DFT results

Ca₂Sn₃O₈ (space group C2/m, no. 12)
functional: r2SCAN with independent particles and HSE06's gap, at 589 nm
birefringence at 589 nm (if below the direct band gap): 0.045
real part of the refractive index at 589 nm (provided the direct gap exceeds the photon energy): 1.84

KYGeS₄ (space group P2₁, no. 4)
functional: r2SCAN with independent particles and HSE06's gap, at 589 nm
birefringence at 589 nm (if below the direct band gap): 0.127
real part of the refractive index at 589 nm (provided the direct gap exceeds the photon energy): 2.26

Na₃MoO₃F₃ (space group R3, no. 146)
functional: r2SCAN with independent particles and HSE06's gap, at 589 nm
birefringence at 589 nm (if below the direct band gap): 0.203
real part of the refractive index at 589 nm (provided the direct gap exceeds the photon energy): 1.72

LuTaO₄ (space group P2/c, no. 13)
functional: r2SCAN with independent particles and HSE06's gap, at 589 nm
birefringence at 589 nm (if below the direct band gap): 0.088
real part of the refractive index at 589 nm (provided the direct gap exceeds the photon energy): 2.07

Ca₆SnO₈ (space group Fm3̄m, no. 225)
functional: r2SCAN with independent particles and HSE06's gap, at 589 nm
birefringence at 589 nm (if below the direct band gap): 0.000
real part of the refractive index at 589 nm (provided the direct gap exceeds the photon energy): 1.82

Y₃GaO₆ (space group Cmc2₁, no. 36)
functional: r2SCAN with independent particles and HSE06's gap, at 589 nm
birefringence at 589 nm (if below the direct band gap): 0.035
real part of the refractive index at 589 nm (provided the direct gap exceeds the photon energy): 1.94

RbInW₂O₈ (space group P3̄m1, no. 164)
functional: r2SCAN with independent particles and HSE06's gap, at 589 nm
birefringence at 589 nm (if below the direct band gap): 0.039
real part of the refractive index at 589 nm (provided the direct gap exceeds the photon energy): 1.73

8H-SiC (space group P63mc)
functional: r2SCAN+rVV10 with independent particles and HSE06's gap, at 589 nm
birefringence at 589 nm (if below the direct band gap): 0.034
real part of the refractive index at 589 nm (provided the direct gap exceeds the photon energy): 2.57

Ca2AlNbO6 (space group P21/c)
functional: r2SCAN with independent particles and HSE06's gap, at 589 nm
birefringence at 589 nm (if below the direct band gap): 0.012
real part of the refractive index at 589 nm (provided the direct gap exceeds the photon energy): 2.08

Ba₃W₂O₉ (space group R3̄c, no. 167)
functional: r2SCAN with independent particles and HSE06's gap, at 589 nm
birefringence at 589 nm (if below the direct band gap): 0.111
real part of the refractive index at 589 nm (provided the direct gap exceeds the photon energy): 2.06

ScGaO3 (space group P63cm)
functional: r2SCAN with independent particles and HSE06's gap, at 589 nm
birefringence at 589 nm (if below the direct band gap): 0.021
real part of the refractive index at 589 nm (provided the direct gap exceeds the photon energy): 2.00

alpha-Bi₂O₃ (space group P2₁/c, no. 14)
functional: r2SCAN with independent particles and HSE06's gap, at 589 nm
birefringence at 589 nm (if below the direct band gap): 0.119
real part of the refractive index at 589 nm (provided the direct gap exceeds the photon energy): 2.44

Cs₂P₂S₆ (space group Immm, no. 71)
functional: r2SCAN with independent particles and HSE06's gap, at 589 nm
birefringence at 589 nm (if below the direct band gap): 0.230
real part of the refractive index at 589 nm (provided the direct gap exceeds the photon energy): 2.12

MgGa₂GeN₄ (space group I4̄2m, no. 121)
functional: r2SCAN with independent particles and G0W0's gap, at 589 nm
birefringence at 589 nm (if below the direct band gap): 0.018
real part of the refractive index at 589 nm (provided the direct gap exceeds the photon energy): 2.20

huntite-type YGa₃(BO₃)₄
functional: r2SCAN with independent particles and HSE06's gap, at 589 nm
birefringence at 589 nm (if below the direct band gap): 0.063
real part of the refractive index at 589 nm (provided the direct gap exceeds the photon energy): 1.79

ordered Ga₁.₅Al₀.₅O₃ (space group P1̄, no. 2)
functional: r2SCAN with independent particles and HSE06's gap, at 589 nm
birefringence at 589 nm (if below the direct band gap): 0.016
real part of the refractive index at 589 nm (provided the direct gap exceeds the photon energy): 1.84